DFT results

PBEsol predicts that NiAl5 (space group C2/m) (+4.5% (001) biaxial strain, out-of-plane dimension fixed) (remark: doubtful) has a strain energy per atom of 38.92 meV/atom.
PBE gives InGaS3 (space group C2/m) (-1% equibiaxial strain in (100)) an electron effective mass m* of 0.13 m₀.
MACE-MPA-0 (machine-learned potential) gives β-TaNO (space group P2_1/c) a ΔEf of -2.05 eV/atom.
LDA predicts that MnRu (space group Amm2) (fixed MnNi cell) has an average DOS within approximately ±0.4 eV of the Fermi level of 0.865 states/eV per atom.
HSE06 gives Sr2HfGeO6 (space group Fm-3m) (on the lattice of Sr2HfSnO6) a calculated Eg^dir of 4.568 eV.
PBE+D3(BJ) predicts that ZnSiSb2 (space group R3m) has a calculated band-gap energy of 0.00 eV.
PBE predicts that L10 PtZn (space group P4/mmm) (at 12 GPa) has an average DOS within approximately ±0.2 eV of the Fermi level of 0.209 states/eV per atom and a ⟨vF⟩ of 11.84 10⁵ m/s.
r2SCAN gives GaAl2As3 (space group Cm) (Cm ordered phase, 39% dissimilar pairs) a ΔEf of -0.57 eV/atom.
r2SCAN predicts that W2GeSi3 (space group C2/m) has a calculated band-gap energy of 0.00 eV.
HSE06 predicts that MoSeTe (space group P-6m2) has a calculated Eg^dir of 1.004 eV.
r2SCAN predicts that cubic strontium titanium trioxide (space group Pm-3m) (+2% equibiaxial strain in (001)) (remark: doubtful) has a hole effective mass (harmonic mean over directions) of 1.221 m₀.
PBEsol predicts that MoWN2 (space group P3m1) has an average DOS within approximately ±0.4 eV of the Fermi level of 0.458 states/eV per atom.
r2SCAN predicts that a 2D slab of tin(II) oxide (SnO) (uniaxial strain of +1.5% parallel to the shortest primitive vector) has an electron affinity (EA) of 2.36 eV.
r2SCAN predicts that Pb3Si7 (space group I-4m2) (fixed Sn3Si7 cell) has a nearest-neighbor distance averaged over all atoms of 2.456 Å and an average Pb-site bond length (4 nearest neighbors) of 2.786 Å.
LDA predicts that Cd3ZnS4 (space group P3m1) (-1.2% biaxial strain in the (0001) plane) has a volume of 22.1 Å³ per atom.
PET-OMat-S (machine-learned potential) predicts that Ir2Pt2GeSi3 (space group Pm) (+2% (001) biaxial strain, out-of-plane dimension fixed) has a strain energy per atom of 14.84 meV/atom and a mean in-plane stress σ∥ (positive = tensile) of 7.397 GPa.